Compound	Space group	Case	Theory	Total spin magnetic moment of the cell [Bohr magnetons]	Maximum site-projected spin moment [Bohr magnetons]
ordered TiPtSi0.5Ge0.5	P-4m2	Cu_Pt center, 1 in 8	r²SCAN	0.969	0.149